## LaMg8Sb6 in R-3, No. 148, substitutional Bi impurity at the Sb site, 1 in 12
r2SCAN+SOC results
remark: doubtful: it includes the strain energy of another functional's geometry
energy of substitution: 0.54 eV

## ZrTiCN in R3m, No. 160, substitutional F impurity at the N site, 1 in 7
TM results
remark: doubtful: it includes the strain energy of another functional's geometry
energy of substitution: -0.97 eV

## Mo3Ti4HfSi8 in Pmm2, No. 25, substitutional Ga impurity at the Si site (site 2 of 4), 1 in 16
HSE06 hybrid DFT results
energy of substitution: 0.15 eV

## Pt2Si in P31m, Ta substituting for Pt (4-fold site), 1 in 18
HSE06 hybrid DFT results
remark: doubtful: it includes the strain energy of another functional's geometry
energy of substitution: 2.25 eV

## ZnCa5O6 in C2/m, No. 12, substitutional Bi impurity at the Ca site (site 3 of 3), 1 in 20
MACE-MPA-0 (machine-learned potential) results
energy of substitution: 4.34 eV

## Al2Cu5Ni in Fddd, No. 70, substitutional Zn impurity at the Al site, 1 in 8
r2SCAN meta-GGA results
energy of substitution: 0.68 eV

## Ga5AuTi6 in Immm, No. 71, substitutional W impurity at the Ti site (next to 2 Au, 6 Ga and 4 Ti), 1 in 18
BEEF-vdW results
remark: doubtful: it includes the strain energy of another functional's geometry
energy of substitution: 1.16 eV

## Cr3Ge in Pm-3n, As substituting for Ge, 1 in 8
DFT (PBEsol) results
energy of substitution: 0.06 eV

## Cu4PtSr in P-6m2, No. 187, substitutional Eu impurity at the Sr site, 1 in 6
r2SCAN meta-GGA results
energy of substitution: -0.38 eV

## AlInSc4N6 in P3m1, No. 156, substitutional Hg impurity at the In site, 1 in 4
DFT (PBEsol) results
energy of substitution: 3.32 eV

## ordered In0.5Ga0.5P in P-4m2, No. 115, substitutional Te impurity at the P site (next to 4 In), 1 in 12
WC results
remark: doubtful: it includes the strain energy of another functional's geometry
energy of substitution: 1.07 eV

## Bi2SnIn2 in C2/m, No. 12, substitutional Tl impurity at the In site (2-fold site), 1 in 12
DFT-LDA results
energy of substitution: -0.04 eV

## AgRh5La8 in I-4, No. 82, substitutional Ir impurity at the Rh site (site 2 of 2), 1 in 10
rev-vdW-DF2 results
remark: doubtful: it includes the strain energy of another functional's geometry
energy of substitution: 0.09 eV

## In3RhScMg in Pmma, No. 51, substitutional Ta impurity at the Sc site, 1 in 4
r2SCAN meta-GGA results
energy of substitution: 3.01 eV

## ilmenite-type magnesium metagermanate in R-3, No. 148, substitutional Pt impurity at the Mg site, 1 in 8
r2SCAN meta-GGA results
energy of substitution: 8.04 eV

## Li3NbO4 in I-43m, Mn substituting for Li, 1 in 12
DFT (PBEsol) results
energy of substitution: 3.28 eV

## ilmenite-type magnesium metasilicate, substitutional Zr impurity at the Mg site, 1 in 8
rev-vdW-DF2 results
remark: doubtful: it includes the strain energy of another functional's geometry
energy of substitution: 4.48 eV

## HfY2MgO6 in R3, No. 146, substitutional Se impurity at the O site (site 1 of 2), 1 in 24
MACE-MPA-0 (machine-learned potential) results
energy of substitution: 5.33 eV

## Nb2Pd9Bi in P4/mmm, Sc substituting for Nb, 1 in 4
r2SCAN meta-GGA results
energy of substitution: -2.41 eV

## 1T-zirconium ditelluride, substitutional Au impurity at the Zr site, 1 in 9
r2SCAN meta-GGA results
remark: doubtful: it includes the strain energy of another functional's geometry
energy of substitution: 4.08 eV

## Fe2CrMgB4 in Pmmm, No. 47, substitutional C impurity at the B site (3-fold site), 1 in 16
DFT (PBEsol) results
energy of substitution: 1.99 eV

## Mo2Sb3 in C2/m, Bi substituting for Sb (site 3 of 3), 1 in 18
r2SCAN+rVV10 results
remark: doubtful: it includes the strain energy of another functional's geometry
energy of substitution: 0.69 eV

## Zn3BeTe4 in P-4m2, No. 115, substitutional Sb impurity at the Te site (next to 2 Be and 2 Zn), 1 in 16
HSE06 hybrid DFT results
remark: doubtful: it includes the strain energy of another functional's geometry
energy of substitution: 1.90 eV

## Sn4Si4C3Ge5 in P1, No. 1, substitutional Ga impurity at the Si site (site 1 of 4), 1 in 8
optPBE-vdW results
remark: doubtful: it includes the strain energy of another functional's geometry
energy of substitution: -0.44 eV